Simulation summary

## Mo(N(CH3)2)4 adsorbed on Mo(110) precovered with 3.4 N(CH3)2 per nm², 1.75 nm² of surface per periodic cell
rev-vdW-DF2 results
shortest adsorbate-surface Mo-Mo bond length: 2.67 Å
shortest N–Mo bond length between adsorbate and surface: 2.18 Å
r_max(Mo–N), adsorbate-internal bonds: 2.23 Å
r_max(C–N), adsorbate-internal bonds: 1.48 Å
d_Mo–C of the adsorbed species: 2.51 Å
d_Mo–H of the adsorbed species: 2.11 Å

## MoO2(NH2)Br adsorbed on Mo/N-terminated β-Mo2N(001)
rev-vdW-DF2 results
shortest adsorbate-surface Mo-Mo bond length: 2.70 Å
shortest Br–Mo bond length between adsorbate and surface: 2.63 Å
shortest N–Mo bond length between adsorbate and surface: 2.16 Å
shortest O–Mo bond length between adsorbate and surface: 1.99 Å
d_Mo–Br of the adsorbed species: 2.69 Å
d_Mo–N of the adsorbed species: 2.17 Å

## MoH adsorbed on the Si-terminated Mo3Si(110) surface
rev-vdW-DF2 results
shortest adsorbate-surface Mo-Mo bond length: 2.45 Å
shortest Mo–Si bond length between adsorbate and surface: 2.48 Å
shortest H–Mo bond length between adsorbate and surface: 1.88 Å
d_Mo–H of the adsorbed species: 1.89 Å